RuZr3Hf3S [P1, triclinic] by r2SCAN => mean shortest distance from Hf to any other atom 2.529 Å
TiHf3N [Amm2, orthorhombic] by r2SCAN => mean shortest distance from Hf to any other atom 2.229 Å